Task: estimate the DFT (PBEsol) result for Cd4MgSe5 in I-4.
Answer: theoretical bandgap 0.88 eV